DFT results

## GaAlSb2 (gallium aluminum antimonide) (space group P-4m2), (100) surface, outermost layer AlSb, subsurface GaSb, from the bulk band edges
r2SCAN+rVV10 results
ionization energy: 4.84 eV

## In3AlP4 (indium aluminum phosphide) (space group P-43m), single Al ↔ In site swap, charge: 0
r2SCAN results
formation energy of a pair of neighbouring anti-site defects: -0.02 eV

## Pb2SmAl3O8 (lead samarium aluminum oxide) (space group Pn-3m), H interstitial defect (H_i), in the growth limit that most favours this defect
r2SCAN with HSE06 band edges results
remark: further charges may be stable; The perfect crystal gains by a distortion that a defect or a carrier set off in another calculation, so it is probably unstable at 0 K, and these numbers are for the undistorted form
E_form at the VBM (q = +1): -1.38 eV
E_form at the VBM (q = -1): 4.40 eV

## K2TiO3 (space group Cmcm), interstitial H
HSE06 results
ε(1+/1−) − Ev: 3.88 eV
Ec − ε(1+/1−): 1.31 eV